Simulation summary

With r2SCAN+rVV10, we obtain for tricarbonyl(trimethylenemethane)ruthenium adsorbed on a full inhibitor layer of aniline (bound by aniline → C6H6N* + ½ H2; 3.0 per nm²), less one molecule per cell, on bare Rh(111) (0.99 nm² cell) (remark: r2SCAN+rVV10's magnetism here may be an artefact) a shortest distance from the molecule's H to the surface's Rh of 2.65 Å, a height of the precursor's Ru above the undisturbed layer's top heavy atom of 2.9 Å and a net Bader charge of the adsorbed molecule of -0.05 e.